Calculated properties

[DFT (PBEsol)] ordered Sn0.125Si0.875 (space group Pmm2), P = 0.5 GPa: calculated E_g^dir = 0.269 eV
[PBE0-1/3] Li4AgCl5 (space group R3m): calculated E_g^dir = 5.689 eV